Relaxed structures from a DFT study of the aqueous cleavage of the Si-N bond of Si(NH2)2F-NHSiH3 (a cluster model of silicon nitride) by OH⁻; 1 further explicit water

They can include metastable forms and fragments. Learned potentials proposed many of the starting structures.

An intermediate (1 F, 11 H, 3 N, 2 O and 2 Si atoms, charge -1, singlet), relaxed in B3LYP-D4 in a continuum of water:
19
pbc="F F F"
N -0.043 1.114 -1.521
Si -0.165 0.41 0.077
N 1.435 -0.857 -0.552
F -1.615 1.341 0.398
N -1.112 -1.063 0.256
Si -2.788 -1.134 0.611
O 0.736 0.931 1.306
O 3.212 1.398 0.936
H -0.527 1.996 -1.673
H 0.844 1.117 -2.017
H 1.659 -1.537 0.179
H 2.283 -0.302 -0.691
H -0.652 -1.965 0.156
H -3.664 -0.506 -0.417
H -3.166 -2.576 0.67
H -3.177 -0.541 1.921
H 1.267 -1.383 -1.414
H 2.198 1.223 1.075
H 3.277 2.334 0.7
